Calculated properties

DFT (r2SCAN) run on Ag2AuCa3 (P4/mmm) finished: volume per atom = 24.5 Å³/atom
r2SCAN+rVV10 run on EuK2MgSb2 (Pmc21) finished: volume per atom = 32.5 Å³/atom